Relaxed structures from a DFT study of a free-standing (100) film of 6 cation layers cut from polar orthorhombic (Pca21) ZrO2; polar axis c, 1×2 cell, bare, doped with 2 Dy for Zr and 1 O vacancy per 51 Å² cell

They can include metastable forms, forms that only their symmetry keeps from distorting, and reference structures, such as a clean host or a free molecule. Many lattices were held, and may come from another functional. Learned potentials proposed many of the starting structures, and made any amorphous part.

A film (2 Dy, 47 O and 22 Zr atoms), relaxed in r2SCAN+rVV10:
71
Lattice="5.0622 0 0 0 10.1693 0 0 0 29.4" pbc="T T F"
O 2.484 2.469 7.004
O 2.476 7.544 7.006
O 5.06 0.067 7.16
O 5.055 5.147 7.175
Zr 1.285 3.745 7.943
Zr 1.281 8.83 7.936
Zr 3.745 1.26 8.083
Zr 3.738 6.344 8.092
O 4.859 2.783 8.824
O 4.848 7.873 8.811
O 2.419 5.025 9.041
O 2.425 10.11 9.02
O 2.417 2.495 9.609
O 2.411 7.578 9.614
O 4.831 0.309 9.881
O 4.824 5.402 9.901
Zr 3.726 8.844 10.548
Zr 3.724 3.76 10.556
Zr 1.301 1.235 10.808
Zr 1.305 6.317 10.824
O 0.265 2.933 11.47
O 0.267 8.016 11.459
O 2.659 5.04 11.821
O 2.655 10.126 11.791
O 2.672 2.506 12.198
O 2.672 7.587 12.21
O 0.27 0.413 12.571
O 0.274 5.505 12.6
Zr 1.33 3.762 13.204
Zr 1.324 8.845 13.195
Zr 3.713 1.229 13.477
Zr 3.706 6.312 13.501
O 4.752 2.98 14.113
O 4.74 8.064 14.096
O 2.357 5.045 14.529
O 2.368 10.13 14.475
O 2.355 2.509 14.814
O 2.342 7.586 14.838
O 4.754 0.436 15.224
O 4.744 5.54 15.27
Zr 3.717 8.844 15.832
Zr 3.714 3.775 15.851
Zr 1.309 1.244 16.12
Zr 1.32 6.308 16.181
O 0.279 2.98 16.773
O 0.307 8.069 16.759
O 2.681 10.158 17.089
O 2.688 5.066 17.208
O 2.697 2.543 17.435
O 2.742 7.605 17.48
O 0.279 0.393 17.871
O 0.272 5.54 17.948
Zr 1.391 3.825 18.536
Zr 1.377 8.854 18.455
Zr 3.72 1.269 18.696
Zr 3.673 6.303 18.899
O 4.924 2.867 19.464
O 2.362 0.046 19.642
O 4.984 7.948 19.613
O 2.275 5.11 19.883
O 2.459 2.508 20.059
O 2.494 7.742 20.113
O 4.693 0.488 20.568
O 4.615 5.495 20.629
Zr 1.291 1.327 21.242
Dy 3.911 3.652 21.214
Zr 3.605 9.098 21.223
Dy 0.965 6.805 21.288
O 2.312 0.009 22.311
O 0.564 2.844 22.252
O 4.641 7.962 22.396

A film (2 Dy, 47 O and 22 Zr atoms), relaxed in r2SCAN+rVV10:
71
Lattice="5.0622 0 0 0 10.1693 0 0 0 29.4" pbc="T T F"
O 2.507 2.482 7.003
O 2.488 7.539 6.982
O 0.014 0.07 7.133
O 0.002 5.137 7.157
Zr 1.297 3.751 7.938
Zr 1.295 8.832 7.912
Zr 3.769 1.261 8.069
Zr 3.75 6.345 8.069
O 4.892 2.77 8.836
O 4.864 7.867 8.789
O 2.436 5.03 9.028
O 2.45 10.11 8.979
O 2.443 2.498 9.615
O 2.421 7.582 9.585
O 4.86 0.292 9.851
O 4.848 5.391 9.878
Zr 3.736 8.846 10.525
Zr 3.743 3.769 10.553
Zr 1.299 1.247 10.791
Zr 1.323 6.319 10.798
O 0.274 8.003 11.444
O 0.258 2.923 11.493
O 2.648 10.134 11.736
O 2.67 5.047 11.801
O 2.675 2.518 12.223
O 2.699 7.595 12.169
O 0.262 0.4 12.544
O 0.282 5.496 12.58
Zr 1.343 3.774 13.212
Zr 1.342 8.853 13.156
Zr 3.748 1.256 13.474
Zr 3.726 6.327 13.477
O 4.761 8.066 14.105
O 4.806 2.964 14.159
O 2.426 10.133 14.401
O 2.381 5.056 14.497
O 2.319 7.612 14.756
O 2.396 2.511 14.879
O 4.805 0.455 15.227
O 4.763 5.518 15.251
Zr 3.674 8.923 15.764
Zr 3.749 3.764 15.899
Zr 1.349 6.297 16.096
Zr 1.257 1.372 16.211
O 0.313 3.066 16.865
O 0.11 7.931 16.853
O 2.599 0.045 17.07
O 2.773 5.143 17.118
O 2.64 7.697 17.259
O 2.736 2.617 17.607
O 0.154 0.37 17.873
O 0.502 5.602 17.992
Zr 1.336 8.894 18.376
Zr 3.849 6.572 18.508
Zr 1.611 4.031 18.793
Zr 3.709 1.289 18.86
O 2.259 0.063 19.641
O 0.143 2.688 19.564
O 4.965 7.976 19.633
O 3.202 5.068 19.654
O 2.414 7.631 19.78
O 2.666 2.627 20.339
O 4.489 0.395 20.72
O 0.758 5.019 20.668
Zr 4.293 3.746 21.032
Zr 3.476 8.873 21.072
Dy 1.262 1.187 21.419
Dy 1.018 7.012 21.441
O 4.102 7.317 22.135
O 1.779 9.206 22.074
O 0.028 2.689 22.418

A film (2 Dy, 47 O and 22 Zr atoms), relaxed in r2SCAN+rVV10:
71
Lattice="5.0622 0 0 0 10.1693 0 0 0 29.4" pbc="T T F"
O 2.387 2.434 6.985
O 2.387 7.526 7.007
O 4.958 0.025 7.14
O 4.959 5.114 7.147
Zr 1.187 3.715 7.922
Zr 1.181 8.806 7.933
Zr 3.648 1.228 8.063
Zr 3.651 6.312 8.075
O 4.767 2.741 8.809
O 4.772 7.823 8.825
O 2.332 4.995 9.001
O 2.332 10.084 9.008
O 2.318 2.468 9.587
O 2.325 7.55 9.621
O 4.749 0.257 9.852
O 4.743 5.347 9.866
Zr 3.624 3.729 10.537
Zr 3.633 8.82 10.547
Zr 1.207 1.203 10.783
Zr 1.19 6.295 10.803
O 0.153 2.876 11.465
O 0.142 7.963 11.485
O 2.539 5.016 11.766
O 2.553 10.102 11.77
O 2.583 2.482 12.168
O 2.559 7.568 12.231
O 0.159 0.359 12.537
O 0.144 5.442 12.56
Zr 1.23 3.732 13.168
Zr 1.219 8.825 13.204
Zr 3.625 1.206 13.457
Zr 3.619 6.295 13.484
O 4.675 2.928 14.143
O 4.694 7.986 14.15
O 2.28 10.108 14.441
O 2.282 5.021 14.452
O 2.237 2.495 14.75
O 2.276 7.557 14.89
O 4.68 0.352 15.18
O 4.672 5.493 15.245
Zr 3.56 3.798 15.796
Zr 3.651 8.797 15.883
Zr 1.234 1.179 16.053
Zr 1.162 6.372 16.214
O 5.002 2.773 16.904
O 0.218 8.062 16.871
O 2.66 0.023 17.004
O 2.476 5.068 17.138
O 2.446 2.573 17.271
O 2.642 7.619 17.602
O 0.325 0.36 17.85
O 5.044 5.366 17.893
Zr 3.799 1.495 18.376
Zr 1.268 3.856 18.493
Zr 1.379 8.954 18.658
Zr 3.56 6.295 18.977
O 2.856 0.094 19.495
O 0.127 2.516 19.648
O 4.991 7.722 19.611
O 1.969 5.278 19.746
O 2.71 2.731 19.791
O 2.498 7.844 20.315
O 0.551 9.993 20.519
O 4.381 5.3 20.766
Zr 1.639 1.431 20.975
Zr 3.907 9.167 21.166
Dy 0.927 6.634 21.272
Dy 4.119 3.328 21.446
O 3.302 0.865 21.967
O 1.013 2.867 22.181
O 4.701 7.938 22.415

A film (2 Dy, 47 O and 22 Zr atoms), relaxed in r2SCAN+rVV10:
71
Lattice="5.0622 0 0 0 10.1693 0 0 0 29.6" pbc="T T F"
O 4.901 0.974 6.995
O 4.906 6.063 7.022
O 2.343 3.346 7.209
O 2.341 8.421 7.225
Zr 1.1 4.815 7.927
Zr 1.092 9.901 7.913
Zr 3.662 2.147 8.12
Zr 3.66 7.227 8.141
O 4.918 3.573 8.775
O 4.918 8.659 8.782
O 2.548 0.614 9.059
O 2.549 5.698 9.077
O 0.03 0.93 9.62
O 0.032 6.01 9.658
O 2.716 3.027 9.956
O 2.721 8.103 9.991
Zr 3.967 9.644 10.549
Zr 3.959 4.553 10.563
Zr 1.44 1.78 10.878
Zr 1.443 6.857 10.913
O 0.184 3.297 11.443
O 0.175 8.374 11.46
O 2.502 0.223 11.852
O 2.508 5.31 11.868
O 5.02 0.623 12.242
O 5.018 5.702 12.303
O 2.316 2.646 12.669
O 2.298 7.708 12.739
Zr 1.057 4.184 13.239
Zr 1.039 9.276 13.223
Zr 3.581 1.369 13.58
Zr 3.583 6.442 13.639
O 4.833 2.916 14.107
O 4.833 7.993 14.149
O 2.51 4.906 14.592
O 2.515 9.981 14.573
O 0.001 0.246 14.879
O 0.012 5.318 14.981
O 2.719 2.239 15.347
O 2.741 7.289 15.488
Zr 3.979 3.77 15.917
Zr 3.977 8.888 15.892
Zr 1.434 0.982 16.261
Zr 1.448 6.019 16.363
O 0.21 2.525 16.782
O 0.17 7.571 16.851
O 2.559 4.507 17.289
O 2.47 9.563 17.266
O 4.974 10.024 17.508
O 5.06 4.889 17.659
O 2.325 1.86 17.991
O 2.225 6.833 18.335
Zr 0.987 8.52 18.558
Zr 1.084 3.358 18.66
Zr 3.511 0.53 18.937
Zr 3.655 5.557 19.029
O 4.808 2.065 19.432
O 4.945 7.127 19.612
O 2.469 9.074 19.911
O 2.442 4.232 19.978
O 4.996 9.685 20.144
O 5.029 4.481 20.324
O 2.535 1.386 20.615
Dy 1.11 6.124 21.153
Dy 3.988 2.8 21.274
O 3.215 6.395 21.353
Zr 3.846 8.313 21.379
Zr 1.345 0.108 21.666
O 0.629 8.066 22.114
O 0.341 1.62 22.383
O 2.961 9.554 22.605

A film (2 Dy, 47 O and 22 Zr atoms), relaxed in r2SCAN+rVV10:
71
Lattice="5.0622 0 0 0 10.1693 0 0 0 29.4" pbc="T T F"
O 2.507 2.453 7.019
O 2.515 7.552 7.02
O 0.026 0.061 7.193
O 0.029 5.15 7.178
Zr 1.312 3.74 7.95
Zr 1.316 8.826 7.96
Zr 3.77 1.257 8.107
Zr 3.775 6.341 8.101
O 4.874 2.791 8.826
O 4.888 7.866 8.84
O 2.453 5.021 9.034
O 2.451 10.107 9.058
O 2.436 2.492 9.624
O 2.445 7.576 9.626
O 4.855 0.318 9.921
O 4.854 5.395 9.901
Zr 3.753 3.755 10.563
Zr 3.753 8.843 10.571
Zr 1.344 1.226 10.839
Zr 1.325 6.321 10.826
O 0.301 2.929 11.474
O 0.297 8.025 11.485
O 2.673 5.036 11.804
O 2.692 10.119 11.835
O 2.719 2.496 12.211
O 2.7 7.588 12.216
O 0.315 0.432 12.627
O 0.286 5.494 12.588
Zr 1.35 3.751 13.194
Zr 1.361 8.851 13.22
Zr 3.756 1.239 13.533
Zr 3.739 6.314 13.492
O 4.76 3.002 14.131
O 4.779 8.062 14.116
O 2.366 5.061 14.484
O 2.416 10.127 14.539
O 2.338 2.515 14.804
O 2.355 7.592 14.829
O 4.807 0.447 15.32
O 4.75 5.561 15.273
Zr 3.67 3.808 15.828
Zr 3.731 8.821 15.86
Zr 1.405 1.211 16.19
Zr 1.322 6.366 16.164
O 0.308 8.1 16.82
O 0.101 2.896 16.891
O 2.623 5.094 17.137
O 2.877 10.133 17.178
O 2.59 2.66 17.342
O 2.764 7.572 17.491
O 0.223 5.494 17.922
O 0.773 0.723 18.119
Zr 1.307 3.801 18.473
Dy 3.87 1.443 18.578
Dy 1.33 8.876 18.601
Zr 3.685 6.319 18.82
O 4.982 2.96 19.732
O 2.313 5.099 19.743
O 4.825 7.827 19.678
O 2.426 2.512 20.178
O 2.416 7.652 20.346
O 4.679 0.222 20.384
O 4.684 5.399 20.671
Zr 0.93 1.517 21.172
Zr 3.575 3.866 21.299
Zr 3.825 8.818 21.276
Zr 1.163 6.379 21.391
O 2.215 10.167 21.595
O 4.794 2.614 22.325
O 2.27 5.03 22.347
O 5.057 7.731 22.381

A film (2 Dy, 47 O and 22 Zr atoms), relaxed in r2SCAN+rVV10:
71
Lattice="5.0622 0 0 0 10.1693 0 0 0 29.5" pbc="T T F"
O 2.471 2.45 7.025
O 2.474 7.543 7.035
O 5.043 0.044 7.186
O 5.047 5.137 7.181
Zr 1.274 3.736 7.957
Zr 1.27 8.82 7.969
Zr 3.732 1.247 8.106
Zr 3.737 6.332 8.109
O 4.851 2.766 8.836
O 4.852 7.849 8.859
O 2.417 5.015 9.04
O 2.413 10.101 9.054
O 2.411 2.482 9.631
O 2.404 7.571 9.642
O 4.825 0.288 9.905
O 4.826 5.373 9.899
Zr 3.72 3.747 10.573
Zr 3.713 8.835 10.583
Zr 1.294 1.222 10.83
Zr 1.286 6.308 10.833
O 0.263 2.914 11.479
O 0.229 7.981 11.521
O 2.639 5.032 11.806
O 2.638 10.114 11.827
O 2.675 2.494 12.225
O 2.654 7.585 12.232
O 0.246 0.384 12.587
O 0.244 5.469 12.592
Zr 1.33 3.756 13.207
Zr 1.302 8.833 13.228
Zr 3.706 1.204 13.512
Zr 3.708 6.315 13.51
O 4.786 2.923 14.128
O 4.748 8.031 14.2
O 2.36 5.048 14.496
O 2.337 10.134 14.518
O 2.373 2.511 14.846
O 2.3 7.598 14.828
O 4.748 0.39 15.256
O 4.744 5.51 15.255
Zr 3.73 3.769 15.836
Zr 3.646 8.82 15.895
Zr 1.293 1.251 16.127
Zr 1.309 6.319 16.192
O 0.288 3 16.785
O 2.709 5.033 17.122
O 0.014 7.905 17.05
O 2.664 0.017 17.171
O 2.544 7.626 17.391
O 2.695 2.539 17.54
O 0.249 0.533 17.833
O 0.426 5.454 17.923
Zr 1.353 3.789 18.546
Dy 1.343 8.996 18.575
Dy 3.715 6.321 18.659
Zr 3.761 1.306 18.773
O 4.927 2.811 19.554
O 2.42 5.032 19.835
O 2.586 0.062 19.872
O 2.461 2.547 20.344
O 2.576 7.654 20.321
O 5.029 0.018 20.417
O 4.934 5.335 20.598
Zr 3.785 3.844 21.288
Zr 1.262 1.271 21.355
Zr 1.443 6.235 21.365
Zr 3.633 9.078 21.384
O 0.072 7.777 21.834
O 5.015 2.527 22.215
O 2.564 5.017 22.441
O 2.443 0.094 22.475

A film (2 Dy, 47 O and 22 Zr atoms), relaxed in r2SCAN+rVV10:
71
Lattice="5.0622 0 0 0 10.1693 0 0 0 29.4" pbc="T T F"
O 2.489 2.446 7.021
O 2.502 7.546 7.011
O 0.005 0.047 7.187
O 0.01 5.136 7.157
Zr 1.291 3.736 7.945
Zr 1.3 8.817 7.954
Zr 3.754 1.247 8.104
Zr 3.762 6.331 8.085
O 4.865 2.772 8.826
O 4.879 7.847 8.839
O 2.441 5.016 9.02
O 2.436 10.099 9.052
O 2.426 2.484 9.631
O 2.43 7.57 9.611
O 4.845 0.299 9.913
O 4.852 5.368 9.87
Zr 3.745 3.747 10.56
Zr 3.733 8.833 10.566
Zr 1.324 1.217 10.837
Zr 1.31 6.308 10.803
O 0.276 2.904 11.481
O 0.268 7.995 11.493
O 2.657 5.029 11.783
O 2.669 10.109 11.831
O 2.698 2.49 12.229
O 2.684 7.582 12.19
O 0.261 5.461 12.543
O 0.284 0.401 12.613
Zr 1.334 3.747 13.196
Zr 1.339 8.832 13.206
Zr 3.743 1.227 13.534
Zr 3.731 6.303 13.468
O 4.773 8.031 14.148
O 4.792 2.937 14.155
O 2.363 5.055 14.458
O 2.381 10.131 14.544
O 2.358 2.513 14.84
O 2.331 7.598 14.775
O 4.767 5.481 15.181
O 4.793 0.4 15.306
Zr 3.668 8.846 15.835
Zr 3.704 3.777 15.859
Zr 1.331 6.288 16.1
Zr 1.369 1.234 16.202
O 0.134 7.969 16.919
O 0.043 2.765 16.956
O 2.696 5.1 17.065
O 2.813 10.152 17.24
O 2.574 7.648 17.343
O 2.52 2.637 17.416
O 0.314 5.404 17.757
O 0.57 0.427 18.014
Zr 1.296 8.818 18.423
Zr 1.378 3.917 18.549
Dy 3.905 1.532 18.656
Dy 3.799 6.468 18.727
O 5.007 8.071 19.695
O 5.061 3.026 19.751
O 2.34 5.221 19.769
O 2.467 7.983 20.191
O 2.496 2.63 20.288
O 4.737 0.453 20.529
O 4.815 5.541 20.649
Zr 0.995 1.711 21.337
Zr 3.619 4.111 21.325
Zr 1.227 6.637 21.323
Zr 3.835 9.048 21.314
O 2.287 0.187 21.828
O 2.391 5.376 22.339
O 4.87 2.908 22.389
O 0.01 7.905 22.355

A film (2 Dy, 47 O and 22 Zr atoms), relaxed in r2SCAN+rVV10:
71
Lattice="5.0622 0 0 0 10.1693 0 0 0 29.2" pbc="T T F"
O 5.034 0.056 7.009
O 2.504 2.602 7.011
O 5.036 5.148 7.009
O 2.504 7.686 7.008
Zr 3.77 1.33 7.952
Zr 1.238 3.875 7.952
Zr 3.769 6.417 7.954
Zr 1.239 8.956 7.954
O 2.506 0.057 8.893
O 5.037 2.6 8.89
O 2.506 5.144 8.893
O 5.037 7.685 8.904
O 5.038 0.056 9.623
O 2.508 2.599 9.628
O 5.039 5.142 9.623
O 2.507 7.684 9.617
Zr 1.24 1.327 10.602
Zr 3.777 3.868 10.603
Zr 1.244 6.412 10.601
Zr 3.772 8.952 10.601
O 2.513 0.06 11.605
O 5.044 2.602 11.599
O 2.511 5.143 11.606
O 5.043 7.686 11.626
O 5.042 0.058 12.206
O 2.514 2.602 12.225
O 5.045 5.145 12.206
O 2.512 7.686 12.187
Zr 3.769 1.314 13.226
Zr 1.251 3.885 13.226
Zr 3.78 6.424 13.223
Zr 1.24 8.944 13.223
O 2.489 0.059 14.249
O 5.043 2.598 14.238
O 2.533 5.14 14.251
O 5.043 7.682 14.305
O 2.512 7.684 14.734
O 5.021 0.047 14.788
O 2.512 2.598 14.843
O 0.002 5.149 14.788
Zr 1.208 1.311 15.804
Zr 3.821 3.879 15.804
Zr 1.274 6.444 15.856
Zr 3.757 8.916 15.857
O 2.483 0.081 16.869
O 5.047 2.597 16.855
O 2.549 5.112 16.87
O 5.047 7.681 16.974
O 2.516 7.68 17.241
O 4.959 0.112 17.361
O 0.074 5.081 17.36
O 2.517 2.596 17.497
Zr 3.802 1.346 18.426
Zr 1.23 3.848 18.424
Dy 3.718 6.327 18.383
Dy 1.315 9.034 18.383
O 5.051 2.594 19.474
O 2.616 0.127 19.575
O 2.422 5.06 19.574
O 2.519 7.679 20.082
O 5.025 5.211 20.155
O 0.014 10.147 20.159
O 2.521 2.593 20.276
Zr 1.223 1.333 21.116
Zr 3.818 3.855 21.115
Zr 1.431 6.247 21.088
Zr 3.608 9.11 21.089
O 5.05 7.678 21.511
O 5.052 2.596 22.088
O 2.418 0.081 22.192
O 2.623 5.107 22.191

A film (2 Dy, 47 O and 22 Zr atoms), relaxed in r2SCAN+rVV10:
71
Lattice="5.0622 0 0 0 10.1693 0 0 0 29.2" pbc="T T F"
O 2.416 2.435 6.983
O 2.521 7.604 6.983
O 5.046 5.159 7.052
O 5.007 0.014 7.19
Zr 1.212 3.75 7.895
Zr 1.285 8.828 7.943
Zr 3.766 6.347 8.019
Zr 3.696 1.265 8.065
O 4.791 2.771 8.829
O 2.464 5.015 8.83
O 4.953 7.779 8.94
O 2.42 10.107 8.992
O 2.292 2.534 9.579
O 2.464 7.587 9.594
O 4.887 5.284 9.745
O 4.809 0.321 9.915
Zr 3.586 3.846 10.5
Zr 3.688 8.903 10.554
Zr 1.143 6.455 10.712
Zr 1.192 1.363 10.845
O 4.968 2.802 11.634
O 2.473 5.169 11.579
O 0.252 8.161 11.571
O 2.605 0.072 11.731
O 2.48 2.632 12.107
O 2.698 7.726 12.221
O 0.034 5.653 12.368
O 0.303 0.465 12.798
Zr 1.424 8.995 13.23
Zr 3.689 1.546 13.263
Dy 1.221 4.025 13.266
Zr 3.81 6.598 13.503
O 4.85 8.235 14.318
O 2.748 0.101 14.435
O 4.983 2.598 14.454
O 2.57 5.334 14.471
O 2.548 2.765 14.771
O 2.322 7.785 14.916
O 5.049 5.321 15.005
Dy 1.282 1.476 15.949
Zr 3.82 3.888 15.867
Zr 1.367 6.336 16.103
Zr 3.637 8.875 16.057
O 0.038 7.735 16.926
O 2.43 10.144 17.043
O 4.993 2.774 17.091
O 2.692 5.14 17.069
O 4.946 0.085 17.358
O 2.48 2.566 17.548
O 2.574 7.665 17.58
O 0.203 5.285 17.69
Zr 1.195 9.025 18.472
Zr 3.762 1.33 18.552
Zr 1.25 3.823 18.636
Zr 3.827 6.369 18.657
O 0.124 7.623 19.535
O 2.548 10.162 19.542
O 0.002 2.527 19.597
O 2.588 5.06 19.618
O 0.031 10.166 20.138
O 2.541 2.534 20.278
O 2.678 7.554 20.323
O 0.039 5.07 20.355
Zr 1.286 1.242 21.192
Zr 1.335 6.355 21.243
Zr 3.86 8.906 21.191
Zr 3.817 3.793 21.262
O 2.576 10.161 22.134
O 0.018 2.476 22.176
O 2.565 5.059 22.217
O 0.094 7.681 22.152

A film (2 Dy, 47 O and 22 Zr atoms), relaxed in r2SCAN+rVV10:
71
Lattice="5.0622 0 0 0 10.1693 0 0 0 29.3" pbc="T T F"
O 2.465 2.405 6.982
O 2.478 7.492 6.978
O 5.052 5.093 7.137
O 5.043 0.007 7.157
Zr 1.268 3.685 7.92
Zr 1.276 8.768 7.916
Zr 3.721 1.201 8.069
Zr 3.74 6.288 8.059
O 4.829 2.731 8.806
O 4.85 7.812 8.809
O 2.426 4.963 8.985
O 2.413 10.045 9.003
O 2.376 2.434 9.587
O 2.405 7.525 9.585
O 4.805 0.273 9.889
O 4.835 5.325 9.855
Zr 3.71 3.696 10.515
Zr 3.7 8.803 10.534
Zr 1.263 1.202 10.825
Zr 1.282 6.274 10.779
O 0.251 2.898 11.484
O 0.238 7.96 11.451
O 2.652 5.008 11.741
O 2.606 10.077 11.787
O 2.693 2.475 12.153
O 2.683 7.547 12.17
O 0.208 0.356 12.609
O 0.27 5.472 12.569
Zr 1.389 3.768 13.155
Zr 1.319 8.773 13.171
Zr 3.651 1.174 13.499
Zr 3.731 6.325 13.473
O 4.763 8.021 14.149
O 4.982 2.838 14.246
O 2.443 5.053 14.449
O 2.175 10.107 14.457
O 2.489 2.63 14.678
O 2.278 7.535 14.806
O 4.835 5.457 15.239
O 4.294 0.649 15.403
Zr 3.765 3.767 15.799
Dy 1.166 1.411 15.876
Dy 3.733 8.819 15.892
Zr 1.344 6.318 16.172
O 0.078 2.92 17.101
O 2.723 5.042 17.095
O 0.207 7.807 17.061
O 2.649 2.41 17.465
O 2.634 7.654 17.601
O 0.44 0.256 17.704
O 0.333 5.377 17.941
Zr 1.513 3.804 18.546
Zr 4.111 1.472 18.605
Zr 3.876 6.39 18.71
Zr 1.286 8.852 18.659
O 2.924 10.065 19.058
O 0.13 2.796 19.709
O 2.575 5.158 19.684
O 4.965 7.818 19.703
O 2.632 2.619 20.242
O 0.156 0.229 20.335
O 2.424 7.812 20.378
O 4.947 5.397 20.602
Zr 3.813 9.123 21.141
Zr 1.185 1.629 21.318
Zr 3.696 4.06 21.341
Zr 1.18 6.62 21.44
O 2.57 0.287 21.982
O 4.986 2.803 22.319
O 2.415 5.254 22.322
O 4.998 7.952 22.297

A film (2 Dy, 47 O and 22 Zr atoms), relaxed in r2SCAN+rVV10:
71
Lattice="5.0622 0 0 0 10.1693 0 0 0 29.2" pbc="T T F"
O 2.7 2.518 7.024
O 0.136 5.055 7.036
O 2.697 7.581 7.017
O 0.074 10.089 7.191
Zr 1.436 3.776 7.954
Zr 3.957 6.312 7.994
Zr 1.452 8.805 7.992
Zr 3.906 1.244 8.074
O 0.202 2.505 8.917
O 2.601 5.123 8.931
O 0.142 7.605 8.926
O 2.489 0.065 8.968
O 2.693 2.595 9.596
O 2.642 7.661 9.646
O 0.058 5.076 9.657
O 4.955 0.124 9.913
Zr 1.371 1.394 10.57
Zr 1.35 6.352 10.59
Zr 3.859 3.868 10.718
Zr 3.821 8.9 10.783
O 0.189 7.672 11.617
O 5.034 2.453 11.683
O 2.489 5.047 11.673
O 2.332 10.087 11.692
O 2.538 2.476 12.127
O 4.971 5.101 12.24
O 2.679 7.572 12.21
O 4.746 9.876 12.729
Zr 1.351 8.76 13.213
Zr 3.635 1.275 13.278
Dy 1.211 3.726 13.334
Zr 3.788 6.285 13.345
O 5.016 7.643 14.347
O 2.31 0.065 14.408
O 0.122 1.931 14.411
O 2.575 5.124 14.447
O 2.41 7.631 14.782
O 2.679 2.609 14.909
O 0.005 5.021 14.942
Zr 1.196 6.425 15.873
Dy 3.73 8.905 15.935
Zr 1.382 1.505 16.041
Zr 3.682 4.012 16.07
O 2.572 0.203 17.039
O 5.058 2.706 16.957
O 2.373 5.213 17.037
O 0.092 7.662 17.027
O 0.061 0.143 17.361
O 2.59 7.798 17.548
O 2.501 2.704 17.575
O 4.895 5.156 17.618
Zr 3.825 1.343 18.487
Zr 1.277 9.044 18.51
Zr 1.2 3.981 18.62
Zr 3.795 6.537 18.625
O 2.501 0.182 19.541
O 4.914 2.745 19.532
O 2.471 5.283 19.579
O 5.058 7.827 19.563
O 5.02 0.192 20.138
O 2.373 2.783 20.301
O 5.015 5.278 20.313
O 2.52 7.808 20.268
Zr 1.198 1.439 21.191
Zr 3.724 3.985 21.213
Zr 1.239 6.55 21.232
Zr 3.767 9.104 21.179
O 2.483 0.186 22.132
O 4.962 2.671 22.142
O 5.039 7.864 22.15
O 2.49 5.283 22.183
